DFT results

PBE0 run on Mg3Zn5S8 in Pm, substitutional Cd impurity at the Zn site (Cd_Zn) (site 5 of 5), site fraction 1/10 finished: calculated largest gap near EF = 4.186 eV, calculated E_LUMO − E_HOMO = 4.186 eV
PBEsol run on NiIn2 in I4/mcm (remark: doubtful) finished: average DOS within approximately ±0.2 eV of the Fermi level = 0.468 states/eV per atom
PBE run on CdI2-type PtSe2, neutral Pt vacancy defect (Vac_Pt), biaxially strained by -2% in the (0001) plane, cell of 27 atoms finished: average DOS within approximately ±0.4 eV of the Fermi level = 0.290 states/eV per atom
PBEsol run on chalcopyrite CuInSe2, (110)-oriented surface, 6.1 Å thick finished: CBM depth below vacuum = 4.55 eV [experimental value: CuInSe2 (I-42d): electron affinity = 4.58 eV]
LDA run on Al2NP in P3m1, (11-20)-oriented surface, 8.6 Å thick (remark: doubtful: it includes the strain energy of another functional's geometry) finished: surface energy = 0.50 J/m2
PBEsol run on WC-type ZrS, (11-20)-oriented surface, 6.9 Å thick finished: WF = 3.48 eV
revPBE run on CdInGaSe4 in I-4 finished: volume = 29.8 Å³/atom
PBEsol run on Ruddlesden-Popper Ba2ZrO4 in I4/mmm, (001) surface, 20.2 Å film finished: mean nearest-neighbour distance = 2.261 Å, film thickness measured between the outermost atomic centers = 17.56 Å, minimum atomic pair distance r_min = 2.058 Å
PBE+D3(BJ) run on W4SSe7 in P3m1, substitutional Fe impurity at the W site (Fe_W) (site 1 of 4), site fraction 1/12 finished: energy of substitution = 2.09 eV
PBE run on rock-salt SrS, substitutional Cl impurity at the S site (Cl_S), site fraction 1/16 finished: cell length a = 6.048 Å, average nearest-neighbor distance at the 6-coordinate dopant site = 3.123 Å, volume change per atom = -0.402 %
PBEsol run on CuInO2 in P3m1, (11-20)-oriented surface, 5.1 Å thick finished: average DOS within approximately ±0.2 eV of the Fermi level = 0.569 states/eV per atom
PBE run on tetragonal WSi2 in I4/mmm, (100) surface, 9.7 Å film finished: average DOS within approximately ±0.2 eV of the Fermi level = 0.526 states/eV per atom
PBEsol run on HfTi3N2 in Amm2, O substituting for N (next to 1 Hf and 5 Ti), 1 in 8 finished: average DOS within approximately ±0.4 eV of the Fermi level = 0.498 states/eV per atom
PBEsol+D3 run on As2Se3 in C2/m, freestanding sheet, 2L finished: IP = 5.10 eV
HSE06@PBE run on InGaAlAs3 in P3m1 finished: calculated direct gap Eg,dir = 0.901 eV
HSE06@PBE run on SnO2 in I-42d, (110)-oriented surface, 8.3 Å thick finished: calculated direct gap Eg,dir = 3.122 eV [experimental value: bulk SnO2 (tetragonal, P42/mnm): band gap = 3.6 eV]